chalcopyrite ZnGeAs₂ by r2SCAN meta-GGA => compression modulus 70 GPa
rhombohedral LiY₂Zn₁₆ (space group R3m, no. 160) by r²SCAN+rVV10 => compression modulus 93 GPa
hexagonal TlZnF₃ by r2SCAN meta-GGA => compression modulus 73 GPa
Pr2CoAl4Si2 (space group I4/mmm) by r2SCAN meta-GGA => compression modulus 93 GPa
Na2Ta4O11 (space group R-3c) by r2SCAN meta-GGA => compression modulus 166 GPa
trigonal CdAl₂ (space group P-3m1, no. 164) by r2SCAN meta-GGA => compression modulus 75 GPa
cubic HfMoBe₄ (space group F-43m, no. 216) by r2SCAN meta-GGA => compression modulus 156 GPa
KV3O7 (space group C2/m) by r²SCAN+U => compression modulus 71 GPa
tetragonal KAgTe (space group P4/nmm, no. 129) by r²SCAN+rVV10 => compression modulus 28 GPa
La7Ga16OsO36 (space group Cm) by r2SCAN meta-GGA => compression modulus 132 GPa
ZrGeTe3 (space group Pnma) by r²SCAN+rVV10 => compression modulus 22 GPa
orthorhombic KBa₄O₅ (space group Immm, no. 71) by r²SCAN+rVV10 => compression modulus 63 GPa
monoclinic Ti₃BiTe (space group P2₁/m, no. 11) by r2SCAN meta-GGA => compression modulus 61 GPa
KAgMg2F6 (space group P4/mmm) by r2SCAN meta-GGA => compression modulus 85 GPa
Co3RuO8 (space group Immm) by r2SCAN meta-GGA => compression modulus 274 GPa
tetragonal TaPt₆Al (space group P4/mmm, no. 123) by r2SCAN meta-GGA => compression modulus 261 GPa
cubic Pb₂Ir₂O₇ (space group Fd-3m, no. 227) by r2SCAN meta-GGA => compression modulus 173 GPa
spinel CoRh₂O₄ by r²SCAN+U => compression modulus 201 GPa
tetragonal Zr₂CdIn (space group P4/mmm, no. 123) by r2SCAN meta-GGA => compression modulus 99 GPa
trigonal WAlGe (space group P3₂12, no. 153) by r²SCAN+rVV10 => compression modulus 194 GPa
triclinic Ca₂La₂MgTi₃O₁₂ (space group P1, no. 1) by r2SCAN meta-GGA => compression modulus 159 GPa
orthorhombic La₄Ni₃Ir (space group Pmm2, no. 25) by r2SCAN meta-GGA => compression modulus 63 GPa
Ag5Au4 (space group I4/mmm) by r2SCAN meta-GGA => compression modulus 125 GPa
cubic Co₁₂Pt₁₇ (space group I-43m, no. 217) by r2SCAN meta-GGA => compression modulus 237 GPa
cubic Ti₈CN₇ (space group Fm-3m, no. 225) by r2SCAN meta-GGA => compression modulus 293 GPa
orthorhombic CuCdVO₄ (space group Cmcm, no. 63) by r²SCAN+rVV10 => compression modulus 123 GPa
monoclinic CoAl₃ (space group C2/m, no. 12) by r2SCAN meta-GGA => compression modulus 131 GPa
orthorhombic Y₂InGaGe (space group Pmc2₁, no. 26) by r2SCAN meta-GGA => compression modulus 78 GPa
beta-Zr₂N₂S by r²SCAN+rVV10 => compression modulus 175 GPa
cubic ScIr₂Al (space group Fm-3m, no. 225) by r2SCAN meta-GGA => compression modulus 213 GPa
C6H6ON2S2 (space group P21) by r²SCAN+rVV10 => compression modulus 13 GPa
tetragonal Ga₂MoO₆ (space group P4₂/mnm, no. 136) by r²SCAN+U+rVV10 => compression modulus 227 GPa